First-principles data

Within B2GP-PLYP-D3(BJ)//ωB97X-D3(BJ), the gas-phase dissociative ionization e⁻ + AlCl2(OH2) → AlCl2 + H2O⁺ + 2 e⁻ (remark: not checked against measurements) is found to have a thermochemical threshold E_th(0 K) of 13.26 eV.
dissociative electron attachment to gas-phase AlH(NH3) producing AlH⁻ and NH3 was studied in CCSD(T)//ωB97X-D3(BJ) (remark: not checked against measurements), where its thermochemical threshold E_th(0 K) equals 0.31 eV.
the gas-phase dissociative electron attachment e⁻ + Si(nPr)Cl → SiCl + nPr⁻ was studied in ωB97M-V//ωB97X-D3(BJ) (remark: not checked against measurements), where its thermochemical threshold E_th(0 K) equals 3.10 eV.
Within ωB97M-V//ωB97X-D3(BJ), the gas-phase dissociative ionization e⁻ + W(NtBu)(NMe2) → W(NMe2) + NtBu⁺ (rearranged) + 2 e⁻ (remark: not checked against measurements; a ground state's spin is unsure) is found to have a thermochemical threshold E_th(0 K) of 11.12 eV.
Within B2GP-PLYP-D3(BJ)//ωB97X-D3(BJ), the gas-phase dissociative ionization e⁻ + MoOI2 → MoOI + I⁺ + 2 e⁻ (remark: not checked against measurements; includes a large, rough spin-orbit shift) is found to have a thermochemical threshold E_th(0 K) of 13.57 eV.
the gas-phase dissociative electron attachment e⁻ + OtBu → Me2CO + CH3⁻ (parent molecule: tert-butoxyl radical) was studied in ωB97M-V//ωB97X-D3(BJ) (remark: not checked against measurements), where its thermochemical threshold E_th(0 K) equals 0.06 eV.
Within B2GP-PLYP-D3(BJ)//ωB97X-D3(BJ), the gas-phase dissociative ionization e⁻ + Zr(NHMe)(OMe)3 → Zr(OMe)3⁺ + NHMe + 2 e⁻ (remark: not checked against measurements) is found to have a thermochemical threshold E_th(0 K) of 9.72 eV.
Within CCSD(T)//ωB97X-D3(BJ), the gas-phase ion-pair formation e⁻ + NiOBr → NiO⁺ + Br⁻ + e⁻ (remark: not checked against measurements) is found to have a thermochemical threshold E_th(0 K) of 8.69 eV.
the gas-phase dissociative ionization e⁻ + AlBr3(NHMe2) → AlBr2(NHMe2) + Br⁺ + 2 e⁻ was studied in CCSD(T)//ωB97X-D3(BJ) (remark: not checked against measurements), where its thermochemical threshold E_th(0 K) equals 16.29 eV.
the gas-phase dissociative electron attachment e⁻ + iPrNH2 → iPr + NH2⁻ (parent molecule: isopropylamine) was studied in r2SCAN-D4//ωB97X-D3(BJ) (remark: not checked against measurements), where its thermochemical threshold E_th(0 K) equals 2.69 eV.
the gas-phase DEA reaction MoCl5(NCO) + e⁻ → MoCl4(NCO)⁻ + Cl was studied in PBE0-D3(BJ)//ωB97X-D3(BJ) (remark: not checked against measurements), where its thermochemical threshold E_th(0 K) equals -2.67 eV.
Within PBE0-D3(BJ)//ωB97X-D3(BJ), the gas-phase dissociative electron attachment e⁻ + SiH2(NH2)2 → SiH2(NH2)⁻ + NH2 (remark: not checked against measurements) is found to have a thermochemical threshold E_th(0 K) of 3.49 eV.